Computed values

According to PBE0-D3(BJ)//ωB97X-D3(BJ), the reaction HSCH2CH2SH(g) → CH2CH2SH(g) + SH(g) (parent molecule: 1,2-ethanedithiol) (remark: not checked against measurements) has a bond strength (BDE, 0 K) of 3.07 eV.
According to harmonic transition-state theory on r2SCAN+rVV10//rev-vdW-DF2, Al(N(CH3)2)3(ad) + TiI4(ad) → Al(N(CH3)2)3I(ad) + TiI3(ad) on γ-TiAl(110) (Al-terminated) (remark: the same calculation in rev-vdW-DF2 missed its lab check on barriers; the energy of spin polarization is rev-vdW-DF2's; an adsorbed state has a lower form, perhaps behind a barrier; the program warned about an electronic state; close to its periodic image, so may depend on the cell's size; a lower minimum lies just before the saddle; the slab's lower magnetic state isn't used) has a log10(k_f/s⁻¹) at 200 °C, per site at unit coverages of 13.0, a log10(k_f/s⁻¹) at 300 °C, per site at unit coverages of 13.1 and a log10(k_f/s⁻¹) at 400 °C, per site at unit coverages of 13.1.
According to PBEsol on rescaled r2SCAN geometries, a free-standing 0.64 nm thick (001) film of TiSi2 [Fddd] (with a the shortest axis and c the longest, 3 atomic layers, with 5.1 F atoms/nm² adsorbed in an ordered layer on the top face) (remark: functionals differ widely on its moments) has a max. site magnetic moment of 0.00 Bohr magnetons.
At the rev-vdW-DF2 level, the reaction Ti(CH3CH(CH3)O)2* + H* → Ti(CH3CH(CH3)O)* + CH3CH(CH3)OH* on N/Ti-terminated TiN(100) (remark: this method missed its lab check) shows a reaction barrier referenced to the separately adsorbed reactants of 2.34 eV.
According to HSE06 ΔSCF on r2SCAN geometries, an O atom (neighbours In at 2.10 Å (which has 6 O), In at 2.11 Å (5 O), Zn at 2.14 Å (4 O), In at 2.18 Å (4 O); 2.7 Å from the defect) at an O vacancy (charge 0; the missing O was bonded to 3 In and 1 Zn; nearest metals Zn at 1.9 Å, In at 2.0 Å, In at 2.1 Å, In at 2.3 Å and In at 3.7 Å) in amorphous In-Ga-Zn oxide (In:Ga:Zn = 4:1:1) (remark: not checked against measurements; a learned potential made the glass; it may ionize in a larger cell) has an O 1s XPS binding energy shift vs. the mean over O atoms in the defect-free film of 0.13 eV.
According to rev-vdW-DF2, cyclo[CCCH2CH2CCCH2CH](ads) on Ir(111) (remark: this method missed its lab check) has a formation energy referenced to gas-phase CH4 and H2 of 6.97 eV.
According to r2SCAN on r2SCAN+rVV10 geometries, a surface O atom (bonded to 2 Hf, and to Mo of the adsorbate; 1.7 Å below the adsorbate-free surface's top heavy atom) beside intact adsorbed MoOCl4 on OH-terminated amorphous HfO2 (6.7 OH nm⁻²) (surface coverage 0.84 nm⁻²) (remark: one small patch, and a learned potential made the glass; at best metastable, as a reacted form is lower; a bond of the surface opens) has an O Bader charge (ground state) of -1.09 e and a Bader charge on core-ionised O, counting the hole's positive charge of -0.74 e.
According to r2SCAN on HSE06 geometries, interstitial Os in diamond cubic Si [Fd-3m] (charge 0, spin 1, about Td symmetry, nucleus: Si with 4 Si at 2.36 Å, 6.08 Å from the atom with the most spin, mean of 24 alike) (remark: the isotropic part lacks core polarization) has a ²⁹Si a_iso of -1.92 MHz and an anisotropic part b of the silicon-29 hyperfine interaction (where A∥ = a + 2b) of -0.37 MHz.
According to PBEsol ΔSCF on HSE06 geometries, a Zn atom (bonded to 4 O at 1.89 to 2.12 Å; 6.2 Å into the amorphous InGa3Zn2O8 from the interface) in a stack of amorphous HfO2 on amorphous InGa3Zn2O8 (remark: atoms' shifts narrowly missed their lab check; one small model of the interface) has a Zn 2p binding energy shift relative to the average inside the amorphous InGa3Zn2O8 of 0.29 eV, an initial-state contribution to the Zn 2p core-level shift relative to the mean line inside the amorphous InGa3Zn2O8 of 0.31 eV and a screening contribution to the Zn 2p binding energy shift relative to the average in the amorphous InGa3Zn2O8 interior of -0.02 eV.
At the r2SCAN+rVV10//rev-vdW-DF2 level, Mo(C2H5)F4* → Mo(C2H4)F4* + H* on Mo(110) (remark: the same calculation in rev-vdW-DF2 missed its lab check) shows an E_a from the adsorbed reactant of 0.40 eV.
According to r²SCAN, a free-standing (111) nanofilm (thickness 1.08 nm) of RhSi [P213] (16-atomic-layer slab, asymmetrically terminated, top ending in Rh and truncated 0.81 Å above the next Si layer, 300 K, J ∥ [1-21]) (remark: not checked against measurements) has a ballistic Landauer conductance per unit width at μ − E_F = -0.2 eV of 2.72 G₀/nm, a ballistic Landauer conductance per unit width at μ − E_F = -0.1 eV of 3.18 G₀/nm, a ballistic Landauer conductance per unit width at μ − E_F = +0.1 eV of 1.89 G₀/nm and a ballistic Landauer conductance per unit width at μ − E_F = +0.2 eV of 0.803 G₀/nm.
According to r²SCAN, an interstitial O2 molecule in amorphous In-Ga-Zn oxide (In:Ga:Zn = 2:1:1) (charge -2, as a peroxide ion, with O bonded to Zn at 2.00 Å, In at 2.20 Å, and O bonded to Ga at 1.88 Å) (remark: a learned potential made the glass) has an interatomic distance in the O–O bond of 1.504 angstrom, an ω_max of the defect (harmonic, host fixed) of 857 cm⁻¹ and a mean QTAIM charge of those O atoms of -0.72 e.
At the GGA-PBEsol level, N in an interstitial position in c-BAs (net charge -1 e) (remark: from a small supercell, whose images affect the defect strongly; rough, as an atom is too loosely held to be harmonic; rough, as it relaxed to another structure than r2SCAN's; that move may be an artifact of one k-point; rough, as its distortion may be an artifact of one k-point) shows a minimum principal value of the onsite force-constant tensor Φ_ii of the nitrogen atom of 1.6 eV/Å², an on-site force constant of N along the intermediate principal axis of 12.7 eV/Å² and an on-site force constant of N along the stiffest direction of 59.9 eV/Å².
According to harmonic transition-state theory on RPBE//rev-vdW-DF2, HCN* → CN* + H* on Rh(111) has a log10 of the forward rate coefficient in s⁻¹ at 200 °C of 5.9, a log10 of the forward rate coefficient in s⁻¹ at 300 °C of 7.3, a log10 of the forward rate coefficient in s⁻¹ at 400 °C of 8.4, a log10 of the backward rate constant in site⁻¹ s⁻¹ at 300 °C and unit coverages of 6.1 and a log10 of the probability of reaction per surface impingement from the gas at 300 °C of -2.8.
At the r2SCAN+rVV10 level, a surface O atom (bonded to 2 Si; 1.6 Å below the surface's top heavy atom; one of 17 alike) of dehydrated a-SiO2 surface carrying free OH groups (1.4 per nm²) alongside strained, exposed Si atoms (remark: one small patch, and a learned potential made the glass; the surface is metastable, as it has a lower form) shows a minimum bond distance r_min(O–Si) of 1.67 angstrom and a largest bonded O–Si distance of 1.69 angstrom.
At the ωB97X-D3(BJ) level, gaseous Co(SiH3)(CO)3⁺ (doublet, cation of: tricarbonyl(silyl)cobalt) shows a lowest Hirshfeld ligand spin population ρ_s(CO) of -0.03 and a highest Hirshfeld spin density on any one CO ligand of -0.01.
At the TASK level, interstitial H near the interface of Si4O5N2 on Si(001) (1.3 Å into the Si from interface 1, bonded to 1 Si at charge +1, bonded to 1 Si at charge -1) (remark: one site in one model; includes a wider rearrangement of the stack; not converged with the cell's size; its depth differs with its charge; the same calculation in HSE06 missed its lab check) shows an ε(+1/-1) − E_VBM, Si of 0.15 eV.
At the r2SCAN-D4//ωB97X-D3(BJ) level, the gas-phase reaction e + MoFCl3 → MoFCl2 + Cl⁺ + 2e (remark: not checked against measurements) shows a thermochemical onset at 0 K of 16.65 eV.
According to r²SCAN, substitutional Zn on the Ru site at the maximum of the generalized stacking fault energy (GSFE) curve for 1/3[1-100] slip on the (0001) plane in Ru [P63/mmc] (remark: not checked against measurements; the reference site may not be converged) has a ΔE_seg (site adjacent to the fault plane, nearest position, negative = segregation favored) of -0.595 eV and a change in fault energy per 1% of sites, estimated for a dilute random solid solution of -22.8 mJ/m².
According to LAK on r2SCAN geometries, a Ga atom (neighbours O at 1.85, 1.85 and 1.88 Å; nearest metal Zn at 2.69 Å; 1.95 Å from the defect) with the most spin in its sphere at an O vacancy (charge +1; the missing O was bonded to 1 In, 1 Ga and 1 Zn; nearest metals Zn at 1.9 Å, Ga at 2.0 Å, In at 2.6 Å, Ga at 2.6 Å and In at 2.9 Å) in am-InGaZnO4 (remark: a learned potential made the glass; it may ionize in a larger cell; this form is never the stable one in HSE06) has a N_s↑ − N_s↓ in the atom's PAW sphere of 0.111 electrons, a spin-up minus spin-down p occupancy of the atom's PAW sphere of 0.116 electrons and a d-projected spin population within the atomic PAW sphere of 0.006 electrons.
According to LDA, polar orthorhombic (Pca21) ZrO2 with Sn on 25% of the cation sites (stress-free, single Zr24Sn8O64 special quasirandom structure, lowest-barrier path found without constraints for polarization reversal in 32 formula units) (remark: not checked against measurements; its saddle is one of uniform reversal) has a polarization reversal barrier of 17.8 meV per formula unit.
At the r2SCAN on r2SCAN+rVV10 geometries level, a C atom (bonded to H, N and 2 C; one of 2 alike) of gaseous di-sec-butylamine (HNsBu2) (isolated gas-phase molecule) shows a C Bader charge (ground state) of 0.39 e and a Bader charge on core-ionised C, counting the hole's positive charge of -0.72 e.
At the ωB97M-V//ωB97X-D3(BJ) level, the gas-phase dissociative electron attachment e⁻ + GaPhCl2 → GaPhCl⁻ + Cl (remark: not checked against measurements) shows a thermochemical onset at 0 K of 2.20 eV.
At the r2SCAN+rVV10 level, a free-standing (112) film of 8 cation layers cut from tetragonal (P42/nmc) ZrO2 (indexed on a 3.6 × 3.6 × 5.2 Å cell, with 1 NH3 taken up on each face per 37 Å² cell) (remark: the same calculation in HSE06 missed its lab check; it may have no barrier to the lower form; sensitive to the arrangement of H; only metastable; the k-mesh can miss a band edge) shows a bulk-referenced IP of the surface with the higher vacuum energy of 7.40 eV and an ionisation energy from the bulk band edge (face with the lower vacuum level) of 7.27 eV.